DFT results

Q: What does PBE give for MgInAlO4 (space group R3m) (remark: doubtful: it includes the strain energy of another functional's geometry)?
A: The formation enthalpy is -2.33 eV per atom.

Task: estimate the PBE result for rhombohedral ordered FeGe0.25Si0.75 (space group R3).
Answer: formation enthalpy -0.38 eV per atom

Q: What does MACE-MPA-0 (machine-learned potential) give for monoclinic WHf5Cr2N8 (space group Cm) (remark: not the ground state; doubtful)?
A: The formation enthalpy is -1.03 eV per atom.

Task: estimate the PET-MAD-S 1.6 (machine-learned potential) result for rhombohedral Pd4Al3Sn (space group R3).
Answer: formation enthalpy -0.77 eV per atom

Q: What does MACE-MPA-0 (machine-learned potential) give for orthorhombic LaScO3 (space group Pnma)?
A: The formation enthalpy is -3.69 eV per atom.

Q: What does PBE give for La3Ti3Al2C2 (space group P4mm)?
A: The formation enthalpy is -0.19 eV per atom.

Task: estimate the PET-OMAD-S (machine-learned potential) result for tetragonal Cs2CuSbBr6 (space group P4/mmm).
Answer: formation enthalpy -1.11 eV per atom

Q: What does LDA give for trigonal NbSi2C3 (space group P3m1)?
A: The formation enthalpy is 0.03 eV per atom.